Computed values

According to r²SCAN + spin-orbit coupling, holes in GaAlSb2 (R3m) (remark: The undoped crystal's own electrons and holes change the coefficient by 10 μV/K or more up to 10¹⁸ per cm³ at 600 K and up to 10¹⁹ at 900 K, and the second set's often at heavier doping and lower temperature too. Those values hang on the gap, and on giving electrons and holes the same relaxation time. r2SCAN usually makes a gap too narrow. HSE06 gives these bands a gap of 0.81 eV) has a (S²σ/τ)_max at T = 600 K subject to abs(S) ≥ 100 μV/K of 15 ×10¹⁰ W/(m K² s) and a (S²σ/τ)_max at T = 900 K subject to abs(S) ≥ 100 μV/K of 33 ×10¹⁰ W/(m K² s).
According to DFT-r2SCAN, rhombohedral magnesium hafnium tin oxide (Mg2HfSnO6) (R3, no. 146) (remark: signs depend on the cell's orientation) has an ionic part of the EO coefficient r33 of 2.07 pm/V, an ionic part of the EO coefficient r13 of -1.70 pm/V, an ionic part of the EO coefficient r22 of -0.59 pm/V, an ionic part of the EO coefficient r11 of 0.27 pm/V, an ionic part of the EO coefficient r41 of 0.28 pm/V and an ionic part of the EO coefficient r51 of 0.22 pm/V.